When Sc5Sb4O (space group Immm) is calculated with GGA-PBEsol (remark: doubtful: it relaxed to a cell whose proportions differ from the given one's by over 8%), the formation energy is -1.16 eV per atom.
When TlZn2I5 (space group C2) is calculated with SevenNet-l3i5 (machine-learned potential), the formation energy is -0.72 eV per atom.
When Mg3La2LuN3O3 (space group C2/m) is calculated with r²SCAN+D3(BJ), the formation energy is -2.17 eV per atom.
We ran N12 on Pt3AgAu (space group P1) (remark: doubtful: it includes the strain energy of another functional's geometry) and found that its formation energy is 0.00 eV per atom.
We ran MACE-MPA-0 (machine-learned potential) on MnCoNi2Al4 (space group P4/mmm) and found that its formation energy is -0.53 eV per atom.
When Sc4Rh8Zn2InGa (space group I4/mmm) is calculated with PET-OMat-S (machine-learned potential), the formation energy is -0.82 eV per atom.
We ran GGA-PBEsol on Li2HgSiSe3Te (space group Cc) and found that its formation energy is -0.63 eV per atom.
When Ta3NbO5 (space group Cm) is calculated with MACE-MPA-0 (machine-learned potential) (remark: doubtful: it relaxed to a cell whose proportions differ from the given one's by over 8%), the formation energy is -2.04 eV per atom.
We ran MACE-MPA-0 (machine-learned potential) on Ni4Cu3In3 (space group P2/m) and found that its formation energy is 0.03 eV per atom.
When CaNiO3 (space group Pm-3m) is calculated with r²SCAN+rVV10 (remark: doubtful: it includes the strain energy of another functional's geometry), the formation energy is -1.82 eV per atom.
When BaSrCaRuO6 (space group F-43m) is calculated with r²SCAN (remark: not the ground state), the formation energy is -2.40 eV per atom.
When TiRhCoPb (space group F-43m) is calculated with HSE (remark: not the ground state), the formation energy is -0.50 eV per atom.
When Pd12CuSn3 (space group P4/mmm) is calculated with GGA-PBEsol, the formation energy is -0.40 eV per atom.
We ran r²SCAN+D3(BJ) on TiSn2TaSe3S5 (space group Pm) and found that its formation energy is -0.86 eV per atom.
We ran RPA@r²SCAN on Ag7Tl (space group Fm-3m) and found that its formation energy is 0.02 eV per atom.
When Sr2B2SiO7 (space group P-421m) is calculated with SCAN (remark: doubtful: it includes the strain energy of another functional's geometry), the formation energy is -3.09 eV per atom.
We ran r²SCAN on SrCu3Si4O12 (space group Im-3) and found that its formation energy is -2.21 eV per atom.
We ran SevenNet-0 (machine-learned potential) on HfZrO4 (space group Cmmm) and found that its formation energy is -3.45 eV per atom.
We ran r²SCAN on Ga2Al2NAs3 (space group Cm) and found that its formation energy is -0.51 eV per atom.
When V2MnGa (space group Ama2) is calculated with GGA-PBEsol, the formation energy is -0.29 eV per atom.
We ran DFT-LDA on Sr3TiAl2O9 (space group P-3m1) (remark: doubtful: it includes the strain energy of another functional's geometry) and found that its formation energy is -3.22 eV per atom.
When CoRu2Pd (space group P4/mmm) is calculated with MACE-MPA-0 (machine-learned potential), the formation energy is 0.21 eV per atom.
When HgZn2Cd2STe4 (space group P1) (P1 order with 50% unlike pairs) is calculated with HSE, the formation energy is -0.55 eV per atom.
When SrNiTeO6 (space group P312) is calculated with MS1, the formation energy is -1.66 eV per atom.
We ran rSCAN on BiSbSe3 (space group C2/m) (remark: doubtful: it includes the strain energy of another functional's geometry) and found that its formation energy is 0.05 eV per atom.
When BaAg2GeSSe3 (space group P1) is calculated with SevenNet-l3i5+D3(BJ) (machine-learned potential), the formation energy is -0.75 eV per atom.
When ZrPtSe2Te2 (space group P-3m1) is calculated with vdW-DF3-opt1 (remark: doubtful: it includes the strain energy of another functional's geometry), the formation energy is -0.85 eV per atom.
When CuGeNS (space group R3m) is calculated with SCAN, the formation energy is 0.71 eV per atom.
When Ag2InAlS2TeSe (space group P1) is calculated with PET-MAD-S 1.6 (machine-learned potential), the formation energy is -0.63 eV per atom.
When Au7Zn2 (space group P-31m) is calculated with HSE, the formation energy is -0.11 eV per atom.
When K2NaLaF6 (space group P4/mbm) is calculated with SCAN (remark: doubtful: it includes the strain energy of another functional's geometry), the formation energy is -3.50 eV per atom.
We ran GAM on B6PAs3Sb2 (space group P3m1) and found that its formation energy is 0.26 eV per atom.